Computed values

crystal	symmetry	theory	result
Sn5Ni3La2	Ibam	r2SCAN	La 5d PDOS at E_F (states/eV/La atom) 0.36; La 4f PDOS at E_F (states/eV/La atom) 0.094; Ni 3d PDOS at E_F (states/eV/Ni atom) 0.39; Sn 5s PDOS at E_F (states/eV/Sn atom) 0.041; Sn 5p PDOS at E_F (states/eV/Sn atom) 0.20
Zn4ZrY	Pmmm	r2SCAN	Y 4d PDOS at E_F (states/eV/Y atom) 1.13; Zr 4d PDOS at E_F (states/eV/Zr atom) 1.76; Zn 3d PDOS at E_F (states/eV/Zn atom) 0.019
ZrNb2Ga2	P4/mbm	r2SCAN	Zr 4d PDOS at E_F (states/eV/Zr atom) 0.77; Nb 4d PDOS at E_F (states/eV/Nb atom) 0.93; Ga 4s PDOS at E_F (states/eV/Ga atom) 0.006; Ga 4p PDOS at E_F (states/eV/Ga atom) 0.11
Ba8Au3	R-3	r2SCAN	Ba 5d PDOS at E_F (states/eV/Ba atom) 1.12; Au 5d PDOS at E_F (states/eV/Au atom) 0.036
Au2AgMg	I-4m2	r2SCAN	Ag 4d PDOS at E_F (states/eV/Ag atom) 0.046; Au 5d PDOS at E_F (states/eV/Au atom) 0.058
Ga2V4CN	P-3m1	r2SCAN	V 3d PDOS at E_F (states/eV/V atom) 1.01; Ga 4s PDOS at E_F (states/eV/Ga atom) 0.009; Ga 4p PDOS at E_F (states/eV/Ga atom) 0.098; C 2p PDOS at E_F (states/eV/C atom) 0.037; N 2p PDOS at E_F (states/eV/N atom) 0.063
AuPt4P	C2/c	r2SCAN	Pt 5d PDOS at E_F (states/eV/Pt atom) 0.36; Au 5d PDOS at E_F (states/eV/Au atom) 0.17; P 3p PDOS at E_F (states/eV/P atom) 0.24
InAg3	C2/m	r2SCAN	Ag 4d PDOS at E_F (states/eV/Ag atom) 0.041; In 5s PDOS at E_F (states/eV/In atom) 0.10; In 5p PDOS at E_F (states/eV/In atom) 0.43
Al3Pu	Pm-3m	r2SCAN	Pu 6d PDOS at E_F (states/eV/Pu atom) 0.40; Pu 5f PDOS at E_F (states/eV/Pu atom) 2.14; Al 3p PDOS at E_F (states/eV/Al atom) 0.19
Ru2CrSr6O12	C2/m	r2SCAN+U	Sr 4d PDOS at E_F (states/eV/Sr atom) 0.054; Cr 3d PDOS at E_F (states/eV/Cr atom) 0.22; Ru 4d PDOS at E_F (states/eV/Ru atom) 2.11; O 2p PDOS at E_F (states/eV/O atom) 0.18
Al3Co14Pr2	R-3m	r2SCAN	Pr 5d PDOS at E_F (states/eV/Pr atom) 0.72; Co 3d PDOS at E_F (states/eV/Co atom) 1.03; Al 3p PDOS at E_F (states/eV/Al atom) 0.32
ordered Ta0.6Nb0.4	I4/mmm	r2SCAN	Ta 5d PDOS at E_F (states/eV/Ta atom) 1.10; Nb 4d PDOS at E_F (states/eV/Nb atom) 1.18
PtIr3Zr4	Pm	r2SCAN	Zr 4d PDOS at E_F (states/eV/Zr atom) 0.92; Ir 5d PDOS at E_F (states/eV/Ir atom) 0.29; Pt 5d PDOS at E_F (states/eV/Pt atom) 0.19
Bi4ZnY2	P-4m2	r2SCAN+rVV10	Y 4d PDOS at E_F (states/eV/Y atom) 0.22; Zn 3d PDOS at E_F (states/eV/Zn atom) 0.006; Bi 6s PDOS at E_F (states/eV/Bi atom) 0.022; Bi 6p PDOS at E_F (states/eV/Bi atom) 0.29
V2CrPtN	P4/mmm	r2SCAN	V 3d PDOS at E_F (states/eV/V atom) 1.17; Cr 3d PDOS at E_F (states/eV/Cr atom) 0.51; Pt 5d PDOS at E_F (states/eV/Pt atom) 0.27; N 2p PDOS at E_F (states/eV/N atom) 0.077
Co2La6Ge	Immm	r2SCAN	La 5d PDOS at E_F (states/eV/La atom) 0.44; La 4f PDOS at E_F (states/eV/La atom) 0.051; Co 3d PDOS at E_F (states/eV/Co atom) 0.24; Ge 4s PDOS at E_F (states/eV/Ge atom) 0.016; Ge 4p PDOS at E_F (states/eV/Ge atom) 0.18
CaAgZnAl	F-43m	r2SCAN	Ca 3d PDOS at E_F (states/eV/Ca atom) 0.47; Ag 4d PDOS at E_F (states/eV/Ag atom) 0.048; Zn 3d PDOS at E_F (states/eV/Zn atom) 0.007; Al 3p PDOS at E_F (states/eV/Al atom) 0.45
AgPtY	P-1	r2SCAN	Y 4d PDOS at E_F (states/eV/Y atom) 0.64; Pt 5d PDOS at E_F (states/eV/Pt atom) 0.13; Ag 4d PDOS at E_F (states/eV/Ag atom) 0.026
Ni5Pt6	P1	r2SCAN	Ni 3d PDOS at E_F (states/eV/Ni atom) 0.88; Pt 5d PDOS at E_F (states/eV/Pt atom) 0.56
Al2Zn2Au5	C2/m	r2SCAN	Au 5d PDOS at E_F (states/eV/Au atom) 0.069; Zn 3d PDOS at E_F (states/eV/Zn atom) 0.006; Al 3p PDOS at E_F (states/eV/Al atom) 0.31
In2Au3Ba8	Cmmm	r2SCAN	Ba 5d PDOS at E_F (states/eV/Ba atom) 0.95; Au 5d PDOS at E_F (states/eV/Au atom) 0.036; In 5s PDOS at E_F (states/eV/In atom) 0.020; In 5p PDOS at E_F (states/eV/In atom) 1.01
Zr2Ba3O6	I4/mmm	r2SCAN	Ba 5d PDOS at E_F (states/eV/Ba atom) 0.068; Zr 4d PDOS at E_F (states/eV/Zr atom) 0.38; O 2p PDOS at E_F (states/eV/O atom) 0.011
AlPd4La2Si3	P-4m2	r2SCAN	La 5d PDOS at E_F (states/eV/La atom) 0.83; La 4f PDOS at E_F (states/eV/La atom) 0.074; Pd 4d PDOS at E_F (states/eV/Pd atom) 0.28; Al 3p PDOS at E_F (states/eV/Al atom) 0.58; Si 3p PDOS at E_F (states/eV/Si atom) 0.52
Ga2Cu4Sc3	P-3m1	r2SCAN	Sc 3d PDOS at E_F (states/eV/Sc atom) 0.62; Cu 3d PDOS at E_F (states/eV/Cu atom) 0.069; Ga 4s PDOS at E_F (states/eV/Ga atom) 0.011; Ga 4p PDOS at E_F (states/eV/Ga atom) 0.16
BiO2	I41/amd	r2SCAN	Bi 6s PDOS at E_F (states/eV/Bi atom) 0.17; Bi 6p PDOS at E_F (states/eV/Bi atom) 0.031; O 2p PDOS at E_F (states/eV/O atom) 0.22
NiY6Te5	C2/m	r2SCAN+rVV10	Y 4d PDOS at E_F (states/eV/Y atom) 0.40; Ni 3d PDOS at E_F (states/eV/Ni atom) 0.13; Te 5s PDOS at E_F (states/eV/Te atom) 0.002; Te 5p PDOS at E_F (states/eV/Te atom) 0.052
Al3NiTi2	P63/mmc	r2SCAN	Ti 3d PDOS at E_F (states/eV/Ti atom) 1.00; Ni 3d PDOS at E_F (states/eV/Ni atom) 0.51; Al 3p PDOS at E_F (states/eV/Al atom) 0.14
Au3Cu6Ge	P21/m	r2SCAN	Cu 3d PDOS at E_F (states/eV/Cu atom) 0.096; Au 5d PDOS at E_F (states/eV/Au atom) 0.080; Ge 4s PDOS at E_F (states/eV/Ge atom) 0.092; Ge 4p PDOS at E_F (states/eV/Ge atom) 0.38
SnHf4PN2	P-6m2	r2SCAN	Hf 5d PDOS at E_F (states/eV/Hf atom) 0.39; Sn 5s PDOS at E_F (states/eV/Sn atom) 0.028; Sn 5p PDOS at E_F (states/eV/Sn atom) 0.22; P 3p PDOS at E_F (states/eV/P atom) 0.062; N 2p PDOS at E_F (states/eV/N atom) 0.068
AgNb3	Cmmm	r2SCAN	Nb 4d PDOS at E_F (states/eV/Nb atom) 0.69; Ag 4d PDOS at E_F (states/eV/Ag atom) 0.067
GaIr4La2Si3	P-4m2	r2SCAN	La 5d PDOS at E_F (states/eV/La atom) 0.75; La 4f PDOS at E_F (states/eV/La atom) 0.10; Ir 5d PDOS at E_F (states/eV/Ir atom) 0.44; Ga 4s PDOS at E_F (states/eV/Ga atom) 0.042; Ga 4p PDOS at E_F (states/eV/Ga atom) 0.52; Si 3p PDOS at E_F (states/eV/Si atom) 0.40
AgIrBa2C	P4/mmm	r2SCAN	Ba 5d PDOS at E_F (states/eV/Ba atom) 0.67; Ir 5d PDOS at E_F (states/eV/Ir atom) 0.34; Ag 4d PDOS at E_F (states/eV/Ag atom) 0.016; C 2p PDOS at E_F (states/eV/C atom) 0.36